DFT results

| crystal | space group | case | functional | remark | result |
|---|---|---|---|---|---|
| Zn4SSe3 | P3m1 | (11-20) surface, 5.9 Å film | PBEsol+D3(BJ) | - | valence band maximum below the vacuum level 6.11 eV |
| monoclinic LuClBr₂ | C2/m | - | HSE06+D3(BJ) | - | calculated energy band gap 5.30 eV |
| rhombohedral Rh₃Te₈ | R-3 | substitutional phosphorus on the tellurium site (4-fold site), 1 out of 24 | TPSS | - | D(E) averaged from about 0.4 eV below to about 0.4 eV above E_F 0.305 states/eV per atom |
| cubic Nb₃In | Pm-3n | substitutional bismuth on the niobium site, 1 out of 24 | DFT-LDA | - | D(E) averaged from about 0.4 eV below to about 0.4 eV above E_F 1.058 states/eV per atom |
| Ga7P2Sb5 | Cm | neutral Ga vacancy (site 7 of 7), 42-atom cell, from the pure elements | PET-OMat-S (machine-learned potential) | - | defect formation enthalpy ΔH_f 2.44 eV |
| Tl4ZrSe4 | C2/m | - | rev-vdW-DF2 | - | calculated min. direct gap 0.827 eV |
| Cs2MoOF5 | - | (100) film, about 10 Å thick ({110} on the underlying cubic axes) | r2SCAN meta-GGA | - | electron affinity χ 3.46 eV |
| orthorhombic LiUFe₄P₄ | Cmmm | - | r2SCAN meta-GGA | - | Debye temperature derived from elastic moduli 529.1 K |
| tetragonal Y₂Pt₄Al₃Ge | P-4m2 | neutral aluminum-on-platinum antisite (site 2 of 3), supercell size: 30 atoms, reference: pure elements | r²SCAN+SOC | - | defect formation enthalpy ΔH_f 1.43 eV |
| trigonal Au₃CuIn₂Sn₆ | P-3m1 | - | rev-vdW-DF2 | - | D(E) averaged from about 0.4 eV below to about 0.4 eV above E_F 0.408 states/eV per atom |
| monoclinic Hf₈C₃N₂ | C2/m | neutral hafnium vacancy defect (next to 2 C and 1 N), supercell size: 26 atoms, reference: pure elements | PET-OMAD-S (machine-learned potential) | - | defect formation enthalpy ΔH_f 3.64 eV |
| L12 FePd₃ | - | substitutional vanadium on the iron site, 1 out of 8 | BEEF-vdW | - | ΔE_sub -0.36 eV |
| Cu3Au-type Pt₃In | - | substitutional iridium on the platinum site, 1 out of 24 | r²SCAN+SOC | doubtful: it includes the strain energy of another functional's geometry | ΔE_sub 0.85 eV |
| orthorhombic LaAl | Cmcm | - | DFT (PBEsol) | - | mean atomic volume 25.4 Å^3/atom |
| rhombohedral Cd₃ZnSe₃Te | R3m | substitutional chlorine on the tellurium site, 1 out of 4 | HSE06 hybrid DFT | - | calculated largest spacing between adjacent energy levels near the Fermi level 1.340 eV; calculated electronic gap between occupied and empty levels 0.000 eV |
| MnN | I4/m | (110) surface, 5.3 Å film | HSE06 hybrid DFT | - | vacuum work function 5.45 eV |